r2SCAN+rVV10 with HSE06 band edges gives a gallium-on-copper antisite defect (GaCu) in chalcopyrite copper gallium ditelluride [I-42d, No. 122] (under the most favorable growth conditions for the defect) (remark: further charges may be stable) a formation energy with the Fermi level at midgap of 1.61 eV.
r2SCAN with HSE06 band edges gives zirconium on the scandium site (ZrSc) in ScInB2O6 [R-3, No. 148] (under the most favorable growth conditions for the defect) (remark: further charges may be stable) a formation energy with the Fermi level at midgap of -0.16 eV.
r2SCAN with HSE06 band edges predicts that vanadium on the magnesium site in Mg2AsN3 [Cmc2_1, No. 36] (chemical potentials set by the host's decomposition products) has a formation energy with the Fermi level at midgap of 2.56 eV.
r2SCAN+rVV10 with HSE06 band edges predicts that interstitial H in ScInS3 [Cmc21] (in the growth that favours it most) (remark: further charges may be stable) has a formation energy with the Fermi level at midgap of 1.02 eV.
r2SCAN with HSE06 band edges predicts that a barium-on-copper antisite defect (BaCu) in α-Cu2BaSe2 (4c site at fractional coordinates (0.06, 0.25, 0.89), growth optimized for forming this defect) (remark: further charges may be stable) has a formation energy with the Fermi level at midgap of 4.48 eV.
r2SCAN with HSE06 band edges predicts that aluminum on the silicon site (AlSi) in wurtzite-stannite CdCu2SiSe4 (under the most favorable growth conditions for the defect) has a formation energy with the Fermi level at midgap of 0.21 eV.
r2SCAN with HSE06 band edges predicts that magnesium on the lithium site (MgLi) in NbLi7O6 [R3, No. 146] (Wyckoff site 3a, (x, y, z) = (0, 0, 0), atomic chemical potentials minimizing the defect formation energy) (remark: further charges may be stable; The perfect crystal gains by a distortion that a defect or a carrier set off in another calculation, so it is probably unstable at 0 K, and these numbers are for the undistorted form) has a formation energy with the Fermi level at midgap of -0.76 eV.
r2SCAN+rVV10 with HSE06 band edges gives antimony on the tin site (SbSn) in SnAl4Se7 [Pc, No. 7] (under the most favorable growth conditions for the defect) (remark: further charges may be stable) a formation energy with the Fermi level at midgap of 0.80 eV.